DFT results

Ta3WC3 (#160), (11-20) facet, 4.6 Å film by vdW-DF-C09 (remark: doubtful: it includes the strain energy of another functional's geometry) -> specific surface energy 3.75 J m⁻²
LuVO3 (#62) by hybrid DFT (HSE06) -> magnetization M 0.40 μB per atom
Cd2HgZn2S5 (#8), neutral Va_Cd center (site 2 of 2), 30-atom cell by PBEsol+D3 -> calculated largest energy gap near the Fermi level 1.039 eV, calculated HOMO-LUMO gap 0.000 eV
HgZnSTe (#8) by DFT (LDA) -> calculated energy band gap 0.00 eV